{"formula": "Bi2MgCaSr", "sg": "Cmc2_1", "case": "temperature: 600 K", "xc": "r2SCAN+rVV10", "cubic force at classical thermal amplitudes (% of harmonic)": 27, "4ph percentage of the scattering rate of heat-carrying modes": 20, "coherence contribution to lattice thermal conductivity in percent": 13}
{"formula": "Al3O3N", "sg": "Pnma", "case": "at 600 K", "xc": "r2SCAN meta-GGA", "cubic force at classical thermal amplitudes (% of harmonic)": 16, "4ph percentage of the scattering rate of heat-carrying modes": 6, "coherence contribution to lattice thermal conductivity in percent": 8}